thermal ALD of CuAl on Al/Cu-terminated η2-CuAl(001) (axes b < c < a) from Cu(hfac)(vtms), then Al(CH3)3, doses: 10 Pa for 2 s then 100 Pa for 10 s, with 5 s purges, hfac: hexafluoroacetylacetonate, vtms: vinyltrimethylsilane, SiC5H12 by a mean-field microkinetic model on optB88-vdW//rev-vdW-DF2 (worse than guessing on published processes) (remark: this model missed its lab check; the precursor already loosens a ligand as it lands; the model has no sink for the precursor's carbon, so any that stays limits growth; saturation is unsure, as dense layers rebuild the surface; no growth of CuAl, with solid Al2O3 favoured; that may be false, as this functional puts deposition too far uphill) => net Al deposition per ALD cycle at 100 °C 0.00 atoms/nm², net Cu deposition per ALD cycle at 100 °C 0.00 atoms/nm², net Al deposition per ALD cycle at 200 °C 0.00 atoms/nm², net Cu deposition per ALD cycle at 200 °C 0.00 atoms/nm²